Computed values

Compound  Symmetry  System  Theory  Remark  Result  measured
niobium occupying one tungsten site in a single layer of 2H-WSe2 in vacuum with both in-plane lattice constants reduced by 2%  -  -  r2SCAN+rVV10 + spin-orbit coupling  depends on the cell's size; a carrier spreads over the cell; such values missed their lab check  ε(-1/0) − Ev 0.41 eV; Ec − ε(-1/0) 1.01 eV; position of the 0/-1 defect transition level relative to E_vac -4.62 eV  -
zircon-type ZrSiO4  -  Cu interstitial (Cu_i)  r2SCAN with HSE06 band edges  a lower state may be missing; less sure for a partly filled d or f shell; the carriers may be the host's own; an unsure finite-size correction; the host's gap may be too narrow  ε(+2/+3) − Ev 0.51 eV; Ec − ε(+2/+3) 5.94 eV  -
monolayer 2H-MoS2:V (free-standing), V on the Mo site with an adjacent vacancy of S  -  -  dielectric-dependent range-separated hybrid r2SCAN  such values missed their lab check  ε(-2/-1) − Ev 2.95 eV; Ec − ε(-2/-1) -0.20 eV; position of the -1/-2 defect transition level relative to E_vac -3.71 eV  -
Br_Te defect in a free-standing GaTe monolayer  -  -  r2SCAN+rVV10  such values missed their lab check  ε(0/+1) − Ev 1.26 eV; Ec − ε(0/+1) 0.59 eV; position of the +1/0 defect transition level relative to E_vac -4.28 eV; ε(-1/0) − Ev 1.58 eV; Ec − ε(-1/0) 0.27 eV; position of the 0/-1 defect transition level relative to E_vac -3.96 eV  -
bixbyite Y2O3  -  Mg interstitial (Mg_i)  DD-RSH-CAM  a lower state may be missing; the host's gap may be too wide; this method missed its lab check  ε(+1/+2) − Ev 5.77 eV; Ec − ε(+1/+2) 1.31 eV; ε(0/+1) − Ev 6.05 eV; Ec − ε(0/+1) 1.03 eV  -
wurtzite GaN  -  N vacancy next to an As dopant on a N site (V_N–As_N), in its lowest form at each charge  DD-r2SCAN  its two charges lie on unlike sites or axes; not checked against measurements  ε(0/+1) − Ev 2.89 eV; linear pressure coefficient of ε(+1/0) − E_VBM -9 meV/GPa; d(EC − ET)/dp, +1/0 level 47 meV/GPa  -
tetragonal HfO2  P42/nmc, No. 137  W interstitial (W_i)  r2SCAN with HSE06 band edges  a lower state may be missing; spin-orbit coupling matters here, and is left out; less sure for a partly filled d or f shell; the host's gap may be too narrow  ε(+2/+4) − Ev 3.17 eV; Ec − ε(+2/+4) 3.20 eV  -
4H-SiC  P63mc  vacancy of Si next to a vacancy of Si, on the quasi-cubic site of Si and the quasi-cubic site of Si, net spin 2 μB at charge 0 and 3 μB at charge -1  hybrid DFT (HSE06)  the same atoms are lower as another defect; the spin is unsure; may be a broken-symmetry spin state  ε(-1/0) − Ev 1.69 eV; Ec − ε(-1/0) 1.45 eV  -
W-site Rh in free-standing 2H-WS2 single layer  -  -  dielectric-dependent range-separated hybrid r2SCAN  such values missed their lab check  ε(+1/+2) − Ev -0.14 eV; Ec − ε(+1/+2) 3.07 eV; position of the +2/+1 defect transition level relative to E_vac -6.57 eV; ε(0/+1) − Ev 0.89 eV; Ec − ε(0/+1) 2.04 eV; position of the +1/0 defect transition level relative to E_vac -5.54 eV  -
zinc-blende ZnSe  -  Ti dopant on a Zn site (Ti_Zn)  r2SCAN with HSE06 band edges  less sure for a partly filled d or f shell; the host's gap may be too narrow; this method missed its lab check  ε(+1/+2) − Ev 0.66 eV; Ec − ε(+1/+2) 1.76 eV; ε(0/+1) − Ev 1.48 eV; Ec − ε(0/+1) 0.94 eV  ZnSe (F-43m): defect level above the valence band 1.75 eV (for Ti, donor (0/+), substitutional on cation site)
monoclinic HfZrO4  Pc, No. 7  O vacancy next to an Al dopant on a Hf site (V_O–Al_Hf), an ordered alloy, in its lowest form at each charge  DD-r2SCAN  not checked against measurements  ε(-1/0) − Ev 4.75 eV; linear pressure coefficient of ε(0/-1) − E_VBM 8 meV/GPa; d(EC − ET)/dp, 0/-1 level 6 meV/GPa  -
B1 MgO  -  Au dopant on a Mg site (Au_Mg)  DD-RSH-CAM  spin-orbit coupling matters here, and is left out; less sure for a partly filled d or f shell; the host's gap may be too wide; this method missed its lab check  ε(-1/0) − Ev 4.65 eV; Ec − ε(-1/0) 3.88 eV; ε(-2/-1) − Ev 8.15 eV; Ec − ε(-2/-1) 0.37 eV  -
carbon atom replacing sulfur in a free-standing 1T-HfS2 monolayer  -  -  r2SCAN+rVV10 + spin-orbit coupling  such values missed their lab check  ε(+1/+2) − Ev -0.10 eV; Ec − ε(+1/+2) 1.66 eV; position of the +2/+1 defect transition level relative to E_vac -6.74 eV  -
monoclinic Ga2O3  -  Sb dopant on a Ga site (Sb_Ga), in its lowest form at each charge  DFT (r2SCAN)  not checked against measurements  ε(0/+2) − Ev 2.65 eV; linear pressure coefficient of ε(+2/0) − E_VBM 30 meV/GPa; d(EC − ET)/dp, +2/0 level 15 meV/GPa  -
cubic BAs  F-43m  O on As's site  G0W0 from r2SCAN + r2SCAN relaxation energies  not converged with the cell's size; not checked against measurements  ε(0/+1) − Ev 0.59 eV  -
Re on B's site in free-standing monolayer h-BN  -  -  dielectric-dependent range-separated hybrid r2SCAN  such values missed their lab check  ε(0/+1) − Ev 3.03 eV; position of the +1/0 defect transition level relative to E_vac -4.81 eV; ε(-1/0) − Ev 6.40 eV; position of the 0/-1 defect transition level relative to E_vac -1.45 eV  -
beta-Si3N4  P63/m, No. 176  Pt interstitial (Pt_i), net spin 1 μB at charge +1 and 0 μB at charge 0  hybrid DFT (HSE06)  -  ε(0/+1) − Ev 1.85 eV; Ec − ε(0/+1) 3.92 eV  -
monoclinic YAl3N4  Cm, No. 8  Cr dopant on an Al site (Cr_Al), an ordered alloy, on the 2a site with 4 N neighbours at a mean 1.95 Å  hybrid DFT (HSE06)  less sure for a partly filled d or f shell; the host's gap may be too narrow; this method missed its lab check  ε(+1/+3) − Ev 0.37 eV; Ec − ε(+1/+3) 3.37 eV; ε(0/+1) − Ev 1.74 eV; Ec − ε(0/+1) 2.00 eV; ε(-1/0) − Ev 2.76 eV; Ec − ε(-1/0) 0.98 eV  -
diamond-cubic Ge  -  substitutional S impurity (S_Ge), net spin 1 μB at charge +1 and 0 μB at charge 0  DFT (r2SCAN)  it has rearranged away from the named sites; this method missed its lab check  ε(0/+1) − Ev 0.33 eV; Ec − ε(0/+1) 0.12 eV  Ge (Fd-3m): defect level below the conduction band 0.3 eV (for S, donor (+/0), substitutional)
zinc-blende GeSi  -  B dopant on a Si site (B_Si)  HSE06 + a hydrogenic model with r2SCAN's band mass  not checked against measurements  ε(-1/0) − Ev 0.03 eV; Ec − ε(-1/0) 1.06 eV  -
diamond cubic Si  Fd-3m, No. 227  divacancy (V_Si–V_Si), net spin 1 μB at charge -1 and 0 μB at charge -2  DD-r2SCAN  the spin is unsure; may be a broken-symmetry spin state  ε(-2/-1) − Ev 0.90 eV; Ec − ε(-2/-1) 0.25 eV  -
α-AlF3  -  Ti interstitial (Ti_i)  DD-RSH-CAM  a lower state may be missing; less sure for a partly filled d or f shell; the host's gap may be too wide; this method missed its lab check  ε(+2/+3) − Ev 6.27 eV; Ec − ε(+2/+3) 9.24 eV; ε(+1/+2) − Ev 11.70 eV; Ec − ε(+1/+2) 3.81 eV; ε(0/+1) − Ev 11.99 eV; Ec − ε(0/+1) 3.53 eV  -
O-site N dopant in a-InGaZnO4 (3 K/ps quench)  -  at an O site originally bonded to Ga at 1.88 Å, Zn at 2.02 Å, Zn at 2.10 Å, In at 2.29 Å  hybrid DFT (HSE06)  a learned potential made the glass; not checked against measurements, and a related check on crystals missed; one site in one model; includes a lasting rearrangement of the glass  ε(-1/+1) − Ev 2.06 eV  -
a-InGaZnO (In:Ga:Zn = 3:1:1) with one O atom replaced by N  -  at an O site originally bonded to Ga at 1.83 Å, In at 2.07 Å, In at 2.20 Å  DFT (r2SCAN)  a learned potential made the glass; not checked against measurements, and a related check on crystals missed; one site in one model; in a larger cell the conduction band may take its electrons  ε(-1/+1) − Ev 0.92 eV  -
alpha-quartz GeO2  P3121, No. 152  B interstitial (B_i)  DD-RSH-CAM  a lower state may be missing; not converged with the cell's size; the host's gap may be too wide; this method missed its lab check  ε(+1/+3) − Ev 3.89 eV; Ec − ε(+1/+3) 4.76 eV; ε(-1/+1) − Ev 6.90 eV; Ec − ε(-1/+1) 1.76 eV  -
alpha-MoTe2  -  As dopant on a Mo site (As_Mo)  DD-RSH-CAM  this method missed its lab check  ε(0/+1) − Ev 0.19 eV; Ec − ε(0/+1) 0.95 eV; ε(-1/0) − Ev 0.64 eV; Ec − ε(-1/0) 0.50 eV  -
an adatom of Cu on free-standing monolayer 2H-MoSe2  -  -  rev-vdW-DF2  such values missed their lab check  ε(0/+1) − Ev 0.76 eV; Ec − ε(0/+1) 0.74 eV; position of the +1/0 defect transition level relative to E_vac -4.78 eV; ε(-1/0) − Ev 1.60 eV; Ec − ε(-1/0) -0.10 eV; position of the 0/-1 defect transition level relative to E_vac -3.94 eV  -
alpha-quartz SiO2  P3221, No. 154  Cr dopant on a Si site (Cr_Si), net spin 3 μB at charge -1 and 4 μB at charge -2, in a metastable form at charge -2  HISS  this method missed its lab check  ε(-2/-1) − Ev 7.85 eV; Ec − ε(-2/-1) 1.12 eV  -
zinc-blende AlAs  F-43m, No. 216  As vacancy next to a C dopant on an As site (V_As–C_As), in its lowest form at each charge  DD-r2SCAN  not checked against measurements  ε(0/+2) − Ev 0.66 eV; linear pressure coefficient of ε(+2/0) − E_VBM -84 meV/GPa; d(EC − ET)/dp, +2/0 level 66 meV/GPa  -
an extra Sb atom in hydrogenated amorphous silicon nitride (SiN:H) with 20% H  -  mean over cells' lowest sites  PBEsol on r2SCAN geometries  not checked against measurements; the glass is a bond-switching model; the guest binds to a flaw of the glass in some cells  ε(+2/+3) − Ev 0.45 eV; ε(+1/+2) − Ev 0.46 eV; ε(0/+1) − Ev 1.52 eV; ε(-1/0) − Ev 1.63 eV  -
zinc-blende CdTe  F-43m, No. 216  Sn dopant on a Te site (Sn_Te)  hybrid DFT (HSE06)  spin-orbit coupling matters here, and is left out  ε(0/+2) − Ev 0.56 eV; Ec − ε(0/+2) 1.01 eV; ε(-1/0) − Ev 0.94 eV; Ec − ε(-1/0) 0.63 eV  -
monoclinic ZrO2  -  F interstitial next to a Ge dopant on a Zr site (F_i–Ge_Zr), in its lowest form at each charge  DD-r2SCAN  not checked against measurements  ε(-3/-1) − Ev 4.46 eV; linear pressure coefficient of ε(-1/-3) − E_VBM 66 meV/GPa; d(EC − ET)/dp, -1/-3 level -64 meV/GPa  -